{"compound": "monoclinic LuYO3 (lutetium yttrium oxide)", "space_group": "C2, #5", "method": "r2SCAN", "remark": "signs depend on the cell's orientation", "piezoelectric strain coefficient (d14) [pC/N]": -0.2, "piezoelectric strain coefficient (d16) [pC/N]": -0.5, "piezoelectric strain coefficient (d21) [pC/N]": -0.2, "piezoelectric strain coefficient (d22) [pC/N]": 0.0, "piezoelectric strain coefficient (d23) [pC/N]": -0.1, "piezoelectric strain coefficient (d25) [pC/N]": 0.1}
{"compound": "Li2CdSiS4", "space_group": "Pmn21", "method": "r2SCAN", "remark": "signs depend on the cell's orientation", "piezoelectric strain coefficient (d15) [pC/N]": -9.5, "piezoelectric strain coefficient (d24) [pC/N]": -9.4, "piezoelectric strain coefficient (d31) [pC/N]": -2.1, "piezoelectric strain coefficient (d32) [pC/N]": -5.5, "piezoelectric strain coefficient (d33) [pC/N]": 6.8}
{"compound": "orthorhombic ZrSnTe4 (zirconium tin telluride)", "space_group": "Cmc21, #36", "method": "r²SCAN+rVV10 and r²SCAN", "remark": "signs depend on the cell's orientation", "piezoelectric strain coefficient (d15) [pC/N]": 0.8, "piezoelectric strain coefficient (d24) [pC/N]": 16.1, "piezoelectric strain coefficient (d31) [pC/N]": -0.6, "piezoelectric strain coefficient (d32) [pC/N]": 3.1, "piezoelectric strain coefficient (d33) [pC/N]": 2.3}
{"compound": "orthorhombic barium gallate", "space_group": "Cmc21, #36", "method": "r2SCAN", "remark": "signs depend on the cell's orientation", "piezoelectric strain coefficient (d15) [pC/N]": -1.7, "piezoelectric strain coefficient (d24) [pC/N]": 0.8, "piezoelectric strain coefficient (d31) [pC/N]": 0.2, "piezoelectric strain coefficient (d32) [pC/N]": -5.6, "piezoelectric strain coefficient (d33) [pC/N]": 8.7}
{"compound": "La3MnO6", "space_group": "Cmc21", "method": "r²SCAN+U and HSE06", "remark": "signs depend on the cell's orientation", "piezoelectric strain coefficient (d15) [pC/N]": -0.7, "piezoelectric strain coefficient (d24) [pC/N]": 0.1, "piezoelectric strain coefficient (d31) [pC/N]": 0.2, "piezoelectric strain coefficient (d32) [pC/N]": -2.4, "piezoelectric strain coefficient (d33) [pC/N]": -0.3}
{"compound": "tetragonal zinc titanium nitride", "space_group": "I-42d, #122", "method": "r2SCAN", "remark": "signs depend on the cell's orientation", "piezoelectric strain coefficient (d14) [pC/N]": -0.7, "piezoelectric strain coefficient (d36) [pC/N]": -4.0}
{"compound": "triclinic CeHf7O16 (cerium hafnium oxide)", "space_group": "P1, #1", "method": "r2SCAN", "remark": "signs depend on the cell's orientation", "piezoelectric strain coefficient (d21) [pC/N]": -2.2, "piezoelectric strain coefficient (d22) [pC/N]": -0.5, "piezoelectric strain coefficient (d23) [pC/N]": -3.8, "piezoelectric strain coefficient (d24) [pC/N]": 1.6, "piezoelectric strain coefficient (d25) [pC/N]": 1.4, "piezoelectric strain coefficient (d26) [pC/N]": 0.6}
{"compound": "tetragonal BiCu2LaO2Se2", "space_group": "P4mm, #99", "method": "r2SCAN", "remark": "signs depend on the cell's orientation", "piezoelectric strain coefficient (d15) [pC/N]": -133, "piezoelectric strain coefficient (d31) [pC/N]": 0.0, "piezoelectric strain coefficient (d33) [pC/N]": -2.1}
{"compound": "triclinic Sc4Ti3O12 (scandium titanium oxide)", "space_group": "P1, #1", "method": "r2SCAN", "remark": "signs depend on the cell's orientation", "piezoelectric strain coefficient (d21) [pC/N]": 4.6, "piezoelectric strain coefficient (d22) [pC/N]": 4.3, "piezoelectric strain coefficient (d23) [pC/N]": -4.2, "piezoelectric strain coefficient (d24) [pC/N]": -0.7, "piezoelectric strain coefficient (d25) [pC/N]": -5.4, "piezoelectric strain coefficient (d26) [pC/N]": -13.9}
{"compound": "monoclinic Ga2SSe2", "space_group": "Cc, #9", "method": "r2SCAN", "remark": "signs depend on the cell's orientation", "piezoelectric strain coefficient (d31) [pC/N]": -1.4, "piezoelectric strain coefficient (d32) [pC/N]": -2.1, "piezoelectric strain coefficient (d33) [pC/N]": 2.5, "piezoelectric strain coefficient (d35) [pC/N]": -1.1}
{"compound": "triclinic Ti2V2O7 (titanium vanadium oxide)", "space_group": "P1, #1", "method": "r²SCAN+U and HSE06", "remark": "signs depend on the cell's orientation", "piezoelectric strain coefficient (d21) [pC/N]": 0.0, "piezoelectric strain coefficient (d22) [pC/N]": -0.3, "piezoelectric strain coefficient (d23) [pC/N]": -1.9, "piezoelectric strain coefficient (d24) [pC/N]": -4.4, "piezoelectric strain coefficient (d25) [pC/N]": 4.8, "piezoelectric strain coefficient (d26) [pC/N]": 5.4}
{"compound": "tetragonal Ag2GeHgS4", "space_group": "I-42m, #121", "method": "r2SCAN", "remark": "signs depend on the cell's orientation", "piezoelectric strain coefficient (d14) [pC/N]": -20.2, "piezoelectric strain coefficient (d36) [pC/N]": -6.5}
{"compound": "cubic In3O8P2", "space_group": "I-43d, #220", "method": "r2SCAN", "remark": "signs depend on the cell's orientation", "piezoelectric strain coefficient (d14) [pC/N]": 49.5}
{"compound": "triclinic Mg2InWO6 (magnesium indium tungsten oxide)", "space_group": "P1, #1", "method": "r²SCAN+U and HSE06", "remark": "signs depend on the cell's orientation", "piezoelectric strain coefficient (d31) [pC/N]": 0.2, "piezoelectric strain coefficient (d32) [pC/N]": -0.2, "piezoelectric strain coefficient (d33) [pC/N]": -1.3, "piezoelectric strain coefficient (d34) [pC/N]": 0.5, "piezoelectric strain coefficient (d35) [pC/N]": 6.1, "piezoelectric strain coefficient (d36) [pC/N]": -3.8}
{"compound": "Tb3ReO7", "space_group": "Amm2", "method": "r²SCAN and HSE06", "remark": "signs depend on the cell's orientation", "piezoelectric strain coefficient (d15) [pC/N]": 2.4, "piezoelectric strain coefficient (d24) [pC/N]": -9.0, "piezoelectric strain coefficient (d31) [pC/N]": 3.6, "piezoelectric strain coefficient (d32) [pC/N]": 1.6, "piezoelectric strain coefficient (d33) [pC/N]": -13.7}
{"compound": "orthorhombic K3LiO7P2", "space_group": "C2221, #20", "method": "r2SCAN", "remark": "signs depend on the cell's orientation", "piezoelectric strain coefficient (d14) [pC/N]": 1.3, "piezoelectric strain coefficient (d25) [pC/N]": 1.6, "piezoelectric strain coefficient (d36) [pC/N]": 5.4}
{"compound": "K2Zn2Si8O19", "space_group": "C2", "method": "r2SCAN", "remark": "signs depend on the cell's orientation", "piezoelectric strain coefficient (d14) [pC/N]": -2.4, "piezoelectric strain coefficient (d16) [pC/N]": -0.2, "piezoelectric strain coefficient (d21) [pC/N]": -0.7, "piezoelectric strain coefficient (d22) [pC/N]": -3.6, "piezoelectric strain coefficient (d23) [pC/N]": 0.5, "piezoelectric strain coefficient (d25) [pC/N]": -4.1}
{"compound": "hexagonal La3AlVS7 (lanthanum aluminum vanadium sulfide)", "space_group": "P63, #173", "method": "r²SCAN and HSE06", "remark": "signs depend on the cell's orientation", "piezoelectric strain coefficient (d14) [pC/N]": -1.6, "piezoelectric strain coefficient (d15) [pC/N]": 2.4, "piezoelectric strain coefficient (d31) [pC/N]": 16.0, "piezoelectric strain coefficient (d33) [pC/N]": -45.1}
{"compound": "monoclinic MgHg2Te3 (magnesium mercury telluride)", "space_group": "Cc, #9", "method": "r²SCAN+rVV10 and r²SCAN", "remark": "signs depend on the cell's orientation", "piezoelectric strain coefficient (d11) [pC/N]": 2.0, "piezoelectric strain coefficient (d12) [pC/N]": -1.8, "piezoelectric strain coefficient (d13) [pC/N]": -0.1, "piezoelectric strain coefficient (d15) [pC/N]": 3.9, "piezoelectric strain coefficient (d24) [pC/N]": 6.9, "piezoelectric strain coefficient (d26) [pC/N]": -2.0}
{"compound": "tetragonal BiCu2O2Se2Y", "space_group": "P4mm, #99", "method": "r2SCAN", "remark": "signs depend on the cell's orientation", "piezoelectric strain coefficient (d15) [pC/N]": -28.6, "piezoelectric strain coefficient (d31) [pC/N]": 1.8, "piezoelectric strain coefficient (d33) [pC/N]": -3.3}
{"compound": "rhombohedral gadolinium iron borate", "space_group": "R32, #155", "method": "r²SCAN+U and HSE06", "remark": "signs depend on the cell's orientation", "piezoelectric strain coefficient (d11) [pC/N]": 9.7, "piezoelectric strain coefficient (d14) [pC/N]": -18.0}
{"compound": "Mg2SeS", "space_group": "P3m1", "method": "r2SCAN", "remark": "signs depend on the cell's orientation", "piezoelectric strain coefficient (d15) [pC/N]": 9.7, "piezoelectric strain coefficient (d22) [pC/N]": -1.4, "piezoelectric strain coefficient (d31) [pC/N]": 5.1, "piezoelectric strain coefficient (d33) [pC/N]": -11.4}
{"compound": "triclinic CuFeLaO6", "space_group": "P1, #1", "method": "r²SCAN+U and HSE06", "remark": "signs depend on the cell's orientation", "piezoelectric strain coefficient (d31) [pC/N]": 2.4, "piezoelectric strain coefficient (d32) [pC/N]": -4.2, "piezoelectric strain coefficient (d33) [pC/N]": -3.7, "piezoelectric strain coefficient (d34) [pC/N]": 8.4, "piezoelectric strain coefficient (d35) [pC/N]": -11.8, "piezoelectric strain coefficient (d36) [pC/N]": -6.0}
{"compound": "ZnIn2Se2S2", "space_group": "P1", "method": "r²SCAN+rVV10 and r²SCAN", "remark": "signs depend on the cell's orientation", "piezoelectric strain coefficient (d21) [pC/N]": -0.6, "piezoelectric strain coefficient (d22) [pC/N]": 0.6, "piezoelectric strain coefficient (d23) [pC/N]": 0.2, "piezoelectric strain coefficient (d24) [pC/N]": 2.3, "piezoelectric strain coefficient (d25) [pC/N]": 7.4, "piezoelectric strain coefficient (d26) [pC/N]": -0.3}